First-principles data

Sc₃Hf₃MnSe₂ (space group P6̄2m, No. 189)
functional: HSE
remark: doubtful: it includes the strain energy of another functional's geometry
ΔE_f: -0.51 eV atom⁻¹

CuSn₂ (space group Fm3̄m, No. 225)
functional: r²SCAN
ΔE_f: 0.10 eV atom⁻¹

NaBaScSi2O7 (space group P21/m)
functional: SCAN+rVV10
remark: doubtful: it includes the strain energy of another functional's geometry
ΔE_f: -3.30 eV atom⁻¹

ZrMnPt₂ (space group I4/mmm, No. 139)
functional: GGA-PBEsol
ΔE_f: -0.72 eV atom⁻¹

Ca₄Mg₃CoS₈ (space group Fmm2, No. 42)
functional: GGA-PBEsol
remark: doubtful
ΔE_f: -1.50 eV atom⁻¹

Tl₂VF₆ (space group Fm3̄m, No. 225)
functional: SCAN+rVV10
remark: doubtful: it includes the strain energy of another functional's geometry
ΔE_f: -2.64 eV atom⁻¹

Hg₇Se₂Te₅ (space group Cm, No. 8)
functional: HSE
ΔE_f: -0.28 eV atom⁻¹

Ga₂BP₃ (space group P3m1, No. 156)
functional: GGA-PBEsol
ΔE_f: -0.20 eV atom⁻¹

BaMgBiH (space group P4/nmm, No. 129)
functional: r2SCAN+D3(BJ)
ΔE_f: -0.80 eV atom⁻¹

LuSc₃C₃ (space group Cc, No. 9)
functional: GGA-PBEsol
ΔE_f: -0.51 eV atom⁻¹

Cu₂SiSe₂S (space group Cmc2₁, No. 36)
functional: MS2
remark: doubtful: it includes the strain energy of another functional's geometry
ΔE_f: -0.26 eV atom⁻¹

MnRh₂Al₃ (space group P4/mmm, No. 123)
functional: GGA-PBEsol
ΔE_f: -0.80 eV atom⁻¹